Crystal, Symmetry, experiment, Theory, Result
Ni2Sr2GeP, No. 39, -, r²SCAN, density 5.08 g/cm³; energy above competing phases 6 meV/atom; cohesive energy 4.13 eV/atom; states at Fermi level 0.56 per eV per atom
MoBe3, P63/mmc, -, r²SCAN, density 5.23 g/cm³; energy above competing phases 187 meV/atom; cohesive energy 4.34 eV/atom; states at Fermi level 0.53 per eV per atom
W4Mg3Se4S4Cl6, No. 147, -, r²SCAN+rVV10, density 5.48 g/cm³; energy above competing phases 12 meV/atom; cohesive energy 4.70 eV/atom
Hg2ZrScB3, No. 164, -, r²SCAN, density 9.30 g/cm³; cohesive energy 4.87 eV/atom; states at Fermi level 0.276 per eV per atom
Hf6BaCsN9, No. 149, -, r²SCAN, density 9.42 g/cm³; energy above competing phases -8 meV/atom; cohesive energy 6.61 eV/atom
chalcopyrite CdSiAs2, I-42d, "density = 5.12 g/cm³ (chalcopyrite, 298 K, X-ray)", SCAN, density 5.08 g/cm³
Rb2Hf3Te7, P63/m, -, r²SCAN+rVV10, density 5.91 g/cm³; energy above competing phases 20 meV/atom; cohesive energy 4.33 eV/atom
ordered Zr1.5Ti1.5W2S10, No. 143, -, r²SCAN+rVV10, density 4.81 g/cm³; energy above competing phases 35 meV/atom; cohesive energy 5.59 eV/atom
HfMoO4, P21/c, -, r²SCAN, density 8.47 g/cm³; energy above competing phases 99 meV/atom; cohesive energy 6.76 eV/atom
RhPd7S8, No. 81, -, r²SCAN, density 6.61 g/cm³; cohesive energy 4.05 eV/atom
rocksalt LaSb, -, cohesive energy = 913 kJ/mol (heats of formation), r²SCAN+rVV10, density 6.21 g/cm³; cohesive energy 5.03 eV/atom; states at Fermi level 0.072 per eV per atom
Al2Ni2Ge, No. 156, -, r²SCAN, density 6.03 g/cm³; energy above competing phases 28 meV/atom; cohesive energy 4.59 eV/atom; states at Fermi level 0.20 per eV per atom
AlLiSi2As4, No. 7, -, r²SCAN, density 3.72 g/cm³; cohesive energy 3.61 eV/atom
ScCu3S3, No. 148, -, r²SCAN, density 4.85 g/cm³; energy above competing phases 9 meV/atom; cohesive energy 4.44 eV/atom
Li2SiTeS2, No. 36, -, r²SCAN, density 2.84 g/cm³; energy above competing phases 22 meV/atom; cohesive energy 3.67 eV/atom
Cu3VO4, Pnma, -, r²SCAN+U, density 5.46 g/cm³; energy above competing phases 67 meV/atom
ordered MgSiAs1.5P0.5, No. 5, -, r²SCAN, density 3.29 g/cm³; energy above competing phases 2 meV/atom; cohesive energy 3.54 eV/atom
CrHg3O6, No. 160, -, r²SCAN+rVV10, density 8.23 g/cm³; cohesive energy 3.28 eV/atom
BeO, No. 186, "BeO (hexagonal, P63mc): cohesive energy = 6.07 eV per atom (atomization enthalpy at 298 K, thermochemical cycle); BeO (wurtzite, P63mc): density = 3.01 g/cm³ (X-ray density)", r²SCAN, density 3.02 g/cm³; energy above competing phases -2956 meV/atom; cohesive energy 6.27 eV/atom
NbTiN2, No. 129, -, r²SCAN, density 6.91 g/cm³; energy above competing phases 117 meV/atom; cohesive energy 6.70 eV/atom; states at Fermi level 0.43 per eV per atom
TiSi2, Cmmm, "TiSi2 (orthorhombic, Fddd): density = 4.15 g/cm³ (theoretical density)", r²SCAN, density 3.95 g/cm³; energy above competing phases 137 meV/atom; cohesive energy 5.08 eV/atom; states at Fermi level 0.30 per eV per atom
WIr8Pb, I4/mmm, -, r²SCAN, density 19.28 g/cm³; energy above competing phases 46 meV/atom; cohesive energy 6.88 eV/atom; states at Fermi level 0.64 per eV per atom
Ga2BaTe4, No. 89, -, r²SCAN+rVV10, density 5.36 g/cm³; energy above competing phases -46 meV/atom; cohesive energy 3.54 eV/atom
Rb9Sc8O16, Pmm2, -, r²SCAN+rVV10, density 3.86 g/cm³; energy above competing phases 71 meV/atom; cohesive energy 5.48 eV/atom; states at Fermi level 0.14 per eV per atom